When an H atom (of a hydroxyl; nearest O at 1.006 and 1.55 Å; its O has Zn at 1.99 Å (which has 4 O), In at 2.17 Å (6 O), In at 2.45 Å (6 O)) at interstitial H (charge -1; as a hydroxyl; nearest metals Ga at 2.5 Å, Zn at 2.6 Å, Zn at 2.7 Å, In at 2.7 Å and Zn at 2.8 Å) in a-InGaZnO4 (cooling rate 270 K/ps) is calculated with r²SCAN (remark: such values missed their lab check, which had only other elements; a learned potential made the glass; it may ionize in a larger cell; metals trap two of the electrons, and in HSE06 such forms are almost never as stable as charge +1; includes a lasting rearrangement of the glass), the ²H quadrupole coupling constant C_Q is 0.177 MHz and the ηQ is 0.03.